Compound & Space group & System & Functional & Remark & Result \\
\hline
rhombohedral Mo3PdSe8 (molybdenum palladium selenide) & R-3 & - & SevenNet-l3i5 (machine-learned potential) & - & energy of formation -0.26 eV/atom \\
trigonal GeSi5C5Sn & P3m1 & at 20 GPa & PET-MAD-S 1.6 (machine-learned potential) & - & lowest optical phonon at the zone centre (negative if imaginary) 69.14 cm⁻¹ \\
tetragonal ScPd4AlGa2 intermetallic & P4/mmm & - & r2SCAN & doubtful: the k-mesh, or the interpolation on it, may be too coarse & lattice constant a 4.396 Å; lattice constant c 6.263 Å \\
cubic copper nitride (Cu3N) & Pm-3m & -1.5% uniaxial strain along [111] & AM05 & - & energy relative to the unstrained cell 0.508 meV/atom; uniaxial stress, positive in tension -0.767 GPa \\
BaAu2SiTe3Se & P1 & -0.8% uniaxial strain along [100] & HSE06 & - & volume 32.7 Å³/atom \\
tetragonal HfNbCu2Si4 (hafnium niobium copper silicide) & P4mm & on the lattice of TiNbCu2Si4 & r²SCAN+SOC & - & density of states within about 0.2 eV of the Fermi level 0.177 states/eV per atom \\
ZrIrCuIn & F-43m & - & HSE03 & - & bulk modulus 163 GPa \\
In3GaP3As & Pmm2 & - & r2SCAN & - & volume 24.9 Å³/atom \\
rhombohedral KLu2NbO6 (potassium lutetium niobium oxide) & R3 & - & r2SCAN & - & static permittivity 14.2 \\
Ta4AlW5 & P4/mmm & +0.5% biaxial strain in the (001) plane & r2SCAN & without LO-TO splitting & top optical phonon 346 cm-1 \\
trigonal Al2GaAsN2 & P3m1 & - & PBEsol & - & volume 14.1 Å³/atom \\
ScGa2AlN4 & P-42m & -2.4% biaxial strain in the (100) plane & r2SCAN & - & energy relative to the unstrained cell 9.968 meV/atom; mean in-plane stress, positive in tension -5.691 GPa \\
tetragonal Hf4ZrRh intermetallic & P4/mmm & - & r²SCAN+SOC & - & energy of formation -0.29 eV/atom \\
trigonal HfMn2S6 (hafnium manganese sulfide) & P-3m1 & - & LDA & doubtful: it includes the strain energy of another functional's geometry & energy of formation -0.90 eV/atom \\
tetragonal BaCo2Ge2 (barium cobalt germanide) & I4/mmm & - & LDA+U & - & density of states within about 0.2 eV of the Fermi level 0.385 states/eV per atom \\
orthorhombic InSbS3 & Cmc21 & +1.2% uniaxial strain along [010] & PBEsol+D3(BJ) & - & calculated smallest direct gap 1.138 eV \\